Calculated properties

transition-state theory on HSE06-D3(BJ)//r2SCAN+rVV10 run on Ge(100)-(2×1), with one H on each dimer atom, reaction GeCl4 → GeCl3* + Cl*, 1.28 nm² cell, gas at 10 Pa (remark: r2SCAN+rVV10 missed its lab check on sticking probabilities; from a constrained structure, not a true saddle; with estimated vibrations) finished: Arrhenius activation energy for reaction from the adsorbed state (250 °C) = 1.10 eV, base-10 logarithm of the unimolecular rate constant from the adsorbed state in s⁻¹ at 250 °C = 1.8, log10 of the reverse rate constant in s⁻¹ at 250 °C = -1.9, log10 of the site-normalised forward rate (s⁻¹) at 250 °C, reverse step neglected = -5.7
r2SCAN+rVV10 run on one Cr atom on a free-standing 1H-WSe₂ sheet with an O impurity on one Se site of the upper surface (remark: not checked against measurements; assumes that the spin changes freely) finished: Ea for penetration of the sheet from above, from the landing site = 2.43 eV, through-sheet diffusion barrier from below, starting at the landing site = 2.21 eV
DD-r2SCAN run on cubic BN, diffusion of interstitial F, path: the lowest for long-range travel, charge +1 (remark: depends on the cell's size; not checked against measurements) finished: lowest principal component of the activation elastic dipole tensor, transition state minus the orientation average of the ground state (positive if the crystal expands) = -15.1 eV, intermediate principal value of the saddle-point elastic dipole tensor relative to the orientation-averaged ground state (positive = expansive) = 13.9 eV, max. principal value of the migration dipole tensor, transition state minus orientational average of the ground state (> 0 for expansion) = 22.3 eV
optB88-vdW//rev-vdW-DF2 run on the reaction Al(iPr-amd)Cl* → Al(iPr-amd)* + Cl* on Al-terminated θ-CuAl2(001), iPr-amd: N,N'-diisopropylacetamidinate (remark: the same calculation in rev-vdW-DF2 missed its lab check) finished: Ea from the adsorbed reactant = 0.56 eV
rev-vdW-DF2 run on Hf in place of one Si atom in the top plane of the Si-terminated tetragonal WSi2(112) surface finished: Hf z-coordinate relative to the top atoms of the clean slab (positive towards vacuum) = 0.24 Å, shift of Hf from its lattice site = 0.25 Å, r(Hf–nearest W) = 2.68 Å, r(Hf–nearest Si) = 2.72 Å, Bader effective charge of Hf = 1.15 e, maximal displacement magnitude among host atoms = 0.19 Å
transition-state theory on optB88-vdW//r2SCAN+rVV10 run on Mo (110), bare, reaction Hf(NMe2)4 → Hf(NMe2)3* + NMe2* (Hf(NMe2)4 = tetrakis(dimethylamido)hafnium) at a full inhibitor layer of butanethiol (bound by BuSH → C4H9S* + ½ H2; 5.9 per nm²), cell footprint 1.54 nm², gas pressure set to 10 Pa (remark: not checked against measurements; a surface atom is drawn up, over an unknown barrier; from a constrained structure, not a true saddle; with estimated vibrations) finished: base-10 logarithm of the unimolecular rate constant from the adsorbed state in s⁻¹ at 250 °C = -60.4
PBEsol ΔSCF on r2SCAN+rVV10 geometries run on amorphous HfO₂ bearing 6.7 OH groups per square nanometer, C atom (in C6H18HfN3; bonded to 3 H and N; one of 6 alike) of the adsorbed product of the step O-H* + Hf(NMe2)4 → O-Hf(NMe2)3* + HNMe2, adsorbed at a surface density of 0.84 × 10¹⁴ per cm² (remark: not checked against measurements; one small patch, and a learned potential made the glass; the product may have lower forms) finished: C 1s ΔBE (ref.: C bound to 3 H and 1 N in gaseous Hf[N(CH3)2]4) = -0.80 eV
r2SCAN+rVV10 run on unpassivated RuAl(110) surface, etch step CCl4(g) → CCl3 (on 1 Ru) + Cl (on 1 Ru), where the CCl3 is held only through its Cl, with no bond from its C to the surface (CCl4 breaking its C-Cl bond), lateral cell area of 1.00 nm² (remark: r2SCAN+rVV10's magnetism here may be an artefact) finished: QTAIM charge of the reacting Al atom in the transition state = 1.78 e, QTAIM charge of the reacting C atom in the transition state = 0.40 e, QTAIM charge of the reacting Cl atom in the transition state = -0.44 e
DFT (PBEsol) run on Pca2₁ Hf₀.₅Zr₀.₅O₂ with 6.25% La on cation sites, compensated by vacancies on 1.56% of O sites, one Hf₁₅Zr₁₅La₂O₆₃ quasi-random supercell as a single-domain (001) film, equibiaxial strain of -3%, Voigt axes set with 1 on the long axis and 3 on the polarization vector counted from the fluorite structure (remark: not checked against measurements; functionals disagree widely) finished: piezoelectric modulus e33 = -0.42 C/m²
r2SCAN meta-GGA run on a-InGaZnO (In:Ga:Zn = 1:1:2), In atom (bonded to 6 O at 2.10 to 2.28 Å), non-defective cell, melt-quench realization 3 (remark: such values missed their lab check, which had only other elements; a learned potential made the glass) finished: ¹¹⁵In NQCC (C_Q) = -128 MHz, quadrupole asymmetry parameter η = 0.87
RPBE//PBE0-D3(BJ) run on gas-phase reaction Zn(N(CH3)2)(C2H5) → ZnH(N(CH3)2) + C2H4 (remark: not checked against measurements) finished: enthalpy of reaction at 298 K = 83.7 kJ/mol
r2SCAN+rVV10 run on otherwise bare Si₀.₅Ge₀.₅(001)-2×1 surface, biaxially strained by −2.0% to match the in-plane lattice of Si, reaction PH* → P* + H* (decomposition of an adsorbed fragment; the group's H moves to a surface Ge atom that is bonded to its site) bridging neighbouring atoms of two dimers in one row (Si and Si), 2.36 nm² slab cell (remark: one random arrangement of the alloy; the reference surface relaxed to a lower form) finished: E_ZPE(TS) − E_ZPE(initial state) = -0.08 eV, ΔE_ZPE of the reaction = -0.01 eV
r2SCAN + T-matrix and Boltzmann transport run on Ga1 In1 O4 Zn1 (space group #160), Na on the In site, ordered model, q = -2, n_def = 1×10²⁰ cm⁻³, without phonon-carrier scattering (remark: this method missed its lab check on dopants that give free carriers; the defect's scattering is probably a little low; the change in the bonds probably reaches beyond the atoms calculated; the real, disordered material conducts heat much less well) finished: mean phonon scattering rate at 0.5 THz due solely to defect-induced IFC changes = 0.033 ns⁻¹, mean phonon scattering rate at 1 THz due solely to defect-induced IFC changes = 0.47 ns⁻¹, mean phonon scattering rate at 1.5 THz due solely to defect-induced IFC changes = 2.3 ns⁻¹, mean phonon scattering rate at 2 THz due solely to defect-induced IFC changes = 50 ns⁻¹, mean phonon scattering rate at 3 THz due solely to defect-induced IFC changes = 67 ns⁻¹, mean phonon scattering rate at 4 THz due solely to defect-induced IFC changes = 79 ns⁻¹
PBEsol ΔSCF on r2SCAN+rVV10 geometries run on bare NiSi (010) substrate (Pnma axes, b < a, c), O atom (bonded to H and O) of intact adsorbed H2O2, adsorbed at a surface density of 0.89 × 10¹⁴ per cm² (remark: not checked against measurements; the thin slab distorts; the surface is metastable, as it has a lower form; at best metastable, as a reacted form is lower) finished: O 1s binding energy shift vs. O bound to H and O in gaseous H₂O₂, after adding the work function of the adsorbate-free surface = -4.54 eV
optB88-vdW//rev-vdW-DF2 run on the reaction Ru(acac)(CO)* → Ru(CO)* + acac* on Ru(0001), acac: acetylacetonate (remark: this method puts whole depositions too far uphill) finished: energy of reaction with all species adsorbed separately = 0.30 eV
r2SCAN on r2SCAN+rVV10 geometries run on OH-terminated α-cristobalite SiO₂(101) bearing 4.9 single Si–OH groups per square nanometer, O atom (in C6H19GaHfN3O2; bonded to Ga and Hf) of the adsorbed product of the step Ga-O-H* + Hf(NMe2)4 → Ga-O-Hf(NMe2)3* + HNMe2 (earlier: GaMe3 binds at O-H and loses Me as CH4, then H2O replaces the grafted group's Me with OH, releasing CH4 (twice)), adsorbed at a surface density of 0.61 × 10¹⁴ per cm² (remark: the product may have lower forms) finished: net Bader charge of the oxygen atom in the ground state = -1.27 e, final-state Bader charge of O, including the core-hole charge = -0.73 e, adsorbate Bader electron gain in the core-hole state (overstates charge transfer) = 0.14
HSE06 ΔSCF on r2SCAN geometries run on 4H-SiC (space group #186), B interstitial defect, 4H polytype, charge +3, atom: B with 4 C at 1.74 Å and 6 Si at 2.30 to 2.31 Å, part of the defect (remark: such values missed their lab check, which had only other elements) finished: B 1s binding energy minus that of boron substituting for silicon in charge state -1 = 4.94 eV
optB86b-vdW run on stack of two identically oriented MoS₂ monolayers gliding from the AbA BcB to the AbA CaC arrangement, under +4% biaxial strain, stacking listed bottom to top, anions in uppercase (remark: not checked against measurements) finished: a (constrained to the lattice constant of an identically strained monolayer) = 3.288 Å, change in the vacuum-to-vacuum electric potential difference, top minus bottom = 143.5 mV, out-of-plane 2D switchable polarisation (magnitude of ΔPz/2) = 0.635 pC/m, single-layer 2D elastic constant C11 = 103.7 N/m, single-layer 2D elastic constant C12 = 25.3 N/m
scalar-relativistic MP2 run on Rh–Pb pair (neutral atoms, isolated), different orbitals for different spins, lowest state found (remark: unlike r2SCAN's) finished: net unpaired electron count at an internuclear distance of 1.3 Å = 1
ωB97M-V/SMD//B3LYP-D4 run on aqueous Si(OSiH₃)F₂-OSiH₃ + HCl reaction (Si–O cleavage, SiO₂ cluster model), 3 extra explicit H2O, [preassociated etchant] = 1 M, associative mechanism (remark: this method missed its lab check) finished: Gibbs free energy of the product complex relative to the separated reactants at 25 °C = 66.6 kJ/mol
r2SCAN+rVV10 run on single Re atom on free-standing graphene with a 3-atom vacancy cluster (trivacancy) (remark: this method missed its lab check; a second code binds it more weakly) finished: E_bind at the most favourable binding site, free-atom reference, positive when bound = 9.45 eV, transition-state energy relative to the isolated atom, for passage through the sheet = -9.20 eV
r2SCAN on r2SCAN+rVV10 geometries run on amorphous Al2O3 with 7.2 OH per nm², intact adsorbed XeF2, coverage 0.90 per nm² (remark: one small patch, and a learned potential made the glass; the surface is metastable, as it has a lower form; at best metastable, as a reacted form is lower) finished: vacuum-level shift upon adsorption (vs. the adsorbate-free surface) = -0.38 eV
rev-vdW-DF2 run on reaction SiHN(C(CH3)(NCH3))(CH3)* → Me-amd* + SiH* on Sc/Si-terminated ScSi(010) (axes c < a < b), Me-amd: N,N'-dimethylacetamidinate (remark: this method missed its lab check; the program warned about an electronic state) finished: Ea from the adsorbed reactant = 0.04 eV
HSE06 hybrid DFT run on an O vacancy near the interface of SiO2 on the polar faces of 4H-SiC, 3.4 Å into the amorphous SiO2 from interface 1, the Si face, (0001), of 4H-SiC against SiO2, at a site bonded to 2 Si (remark: one site in one model; this method missed its lab check; includes rebonding) finished: offset ΔQ of the potential energy minima in the configuration coordinate diagram, +2/0 = 16.1 amu^½ Å